MS2 run on ordered LuAl0.75Ga0.25O3 (R3) (remark: doubtful: it includes the strain energy of another functional's geometry) finished: energy of mixing from LuAlO3 and LuGaO3 in the R32 structure = -0.641 meV/atom